First-principles data

We ran TPSS on ordered Hg₀.₄Mg₀.₆S₀.₈Se₀.₂ (space group R3m) and found that its calculated direct band gap is 0.405 eV. We ran AM05 on NaAgTa₂O₆ (space group R3) (at 2 gigapascals) and found that its calculated direct band gap is 1.924 eV. When ordered Hf₀.₅Zr₀.₅O₂ (space group I-4m2) is calculated with GW (G₀W₀@PBEsol), the calculated direct band gap is 6.238 eV. When ordered GeS₀.₁₂₅Se₀.₈₇₅ (space group Cm) is calculated with rev-vdW-DF2, the calculated direct band gap is 0.918 eV.